{"compound": "GaP", "system": "native Ga interstitial, charge 0, spin 1/2, about Cs symmetry, nucleus: P with 4 Ga at 2.36 to 2.38 Å, 3.45 Å from the atom with the most spin, mean of 2 alike", "method": "PBEsol on HSE06 geometries", "remark": "this charge is never the stable one; the state is in doubt; the isotropic part lacks core polarization; in a test radical the isotropic part was over 25% off the all-electron value", "isotropic ³¹P hyperfine coupling a [MHz]": 54.3, "axial ³¹P hyperfine coupling b (A∥ = a + 2b) [MHz]": 2.83}
{"compound": "single Co atom adsorbed at an A-type, square-microfaceted step of Cu(111)", "method": "RPBE", "remark": "the same calculation in r2SCAN+rVV10 missed its lab check on barriers", "hopping barrier on the upper terrace [eV]": 0.042, "hopping barrier along the step's foot [eV]": 0.330, "barrier for descending the step by a hop, from its upper edge [eV]": 0.588, "Ehrlich-Schwoebel barrier by a hop (descent saddle less terrace saddle) [eV]": 0.519, "barrier for descending the step by exchange, from its upper edge [eV]": 0.300, "Ehrlich-Schwoebel barrier by exchange (descent saddle less terrace saddle) [eV]": 0.231}
{"compound": "amorphous In-Zn oxide (In:Zn = 1:2)", "system": "Zn atom (neighbours O at 1.86 and 1.89 Å; nearest metal In at 3.01 Å; 1.89 Å from the defect) at an O vacancy (charge +1; the missing O was bonded to 1 In and 3 Zn; nearest metals Zn at 1.9 Å, Zn at 2.5 Å, In at 2.5 Å, Zn at 2.7 Å and Zn at 3.0 Å)", "method": "DFT-r2SCAN", "remark": "not checked against measurements; a learned potential made the glass; the isotropic part lacks core polarization; this form is never the stable one in HSE06", "isotropic ⁶⁷Zn hyperfine coupling [MHz]": 252, "principal ⁶⁷Zn hyperfine value (smallest in size) [MHz]": 242, "principal ⁶⁷Zn hyperfine value (middle in size) [MHz]": 248, "principal ⁶⁷Zn hyperfine value (largest in size) [MHz]": 267}
{"compound": "twin boundary on the (42-61) plane of WC-type MoP", "method": "PBEsol + Landauer transport", "remark": "the same calculation in r2SCAN missed its lab check on pure metals' clean boundaries", "specific resistance [fΩ m²]": 2.66, "mean electron reflection probability [%]": 62.5, "Landauer conductance per area [×10¹⁵ S/m²]": 0.2347}
{"compound": "amorphous In-Ga-Zn-O (In:Ga:Zn = 4:1:1)", "system": "O atom (bonded to 3 In; 2.59 Å from the defect) at an O vacancy (charge +2; the missing O was bonded to 3 In and 1 Ga; nearest metals In at 2.2 Å, In at 2.4 Å, Ga at 2.6 Å, In at 2.8 Å and In at 3.8 Å)", "method": "DFT-r2SCAN", "remark": "such values missed their lab check; a learned potential made the glass; the sign means little, as η is near 1", "quadrupole coupling C_Q of ¹⁷O [MHz]": 4.90, "field-gradient asymmetry η": 1}
{"compound": "transition state (TS) of Al(CH3)3(g) + SiCl(OSiH3)3(g) → Al(CH3)2Cl(g) + Si(CH3)(OSiH3)3(g)", "system": "singlet path; second reactant: a molecular model of a chloride; surface modeled: silica", "method": "ωB97X-D3(BJ)", "Si-C distance (forming bond) [Å]": 2.25, "Si-C Mayer bond order (forming bond)": 0.52}
{"compound": "SiH2F2 adsorbate on the Co/Si-terminated CoSi(100) facet", "method": "rev-vdW-DF2", "remark": "some starts fell apart, so it may be short-lived", "shortest bond from adsorbate Si to surface Co [Å]": 2.27, "shortest bond from adsorbate H to surface Co [Å]": 1.51, "longest F-Si bond length within the adsorbate [Å]": 1.62, "longest Si-H bond length within the adsorbate [Å]": 1.83}
{"compound": "Cu3Au-type PtCu3", "method": "DFT-PBEsol", "remark": "not checked against measurements", "electron-phonon coupling constant λ": 0.131, "transport electron-phonon coupling constant λ_tr": 0.146, "logarithmic average phonon energy ω_log [meV]": 14.9}
{"compound": "InGaZnO4 with an amorphous structure", "system": "O atom (bonded to 3 In and 1 Ga; 3.05 Å from the defect) at an O vacancy holding one H (charge +1; as H on metal; the missing O was bonded to 1 In, 1 Ga and 1 Zn; nearest metals Ga at 2.0 Å, In at 2.3 Å, Zn at 2.5 Å, Ga at 2.8 Å and Ga at 3.2 Å)", "method": "HSE06 on r2SCAN geometries", "remark": "such values missed their lab check; a learned potential made the glass", "quadrupole coupling C_Q of ¹⁷O [MHz]": 1.50}
{"compound": "second transition state in the aqueous cleavage of the Ge-Ge bond of GeH2F-GeH3 (a cluster model of germanium) by water", "system": "3 further explicit waters, in pure water, associative path; at this point: Ge-Ge breaks", "method": "ωB97M-V/SMD//B3LYP-D4", "Ge-Ge Wiberg bond order (bond to the leaving group)": 0.17, "intrinsic atomic orbital charge on the central Ge [e]": 1.19, "intrinsic atomic orbital charge on the leaving Ge [e]": -0.35}
{"compound": "α-cristobalite SiO2(101) with 4.9 single silanols per nm²", "system": "reaction O-WF5* + H → O-WF4* + HF (ligand's removal by a hydrogen atom; following O-H* + WF6 → O-WF5* + HF; the grafted W is bonded to one O of the surface), 1.63 nm² cell", "method": "transition-state theory on HSE06-D3(BJ)//r2SCAN+rVV10 with a ωB97M-V cluster correction", "remark": "not checked against measurements", "log10 of the rate of crossing the barrier in s⁻¹ (from the gas at 1 Torr, per free site, 100 °C)": -3.6, "log10 of the rate of crossing the barrier in s⁻¹ (from the gas at 1 Torr, per free site, 200 °C)": -1.7, "log10 of the rate of crossing the barrier in s⁻¹ (from the gas at 1 Torr, per free site, 300 °C)": -0.4, "log10 of the rate of crossing the barrier in s⁻¹ (from the gas at 1 Torr, per free site, 400 °C)": 0.5}
{"compound": "the gas-phase abstraction SiH3N(CH3)2 + OH → SiH2N(CH3)2 + H2O", "method": "PBE0-D3(BJ)//ωB97X-D3(BJ)", "remark": "the same calculation in ωB97M-V missed its lab check on activation energies", "activation enthalpy at 298 K (from separated reactants, doublet path) [kJ/mol]": -17.0}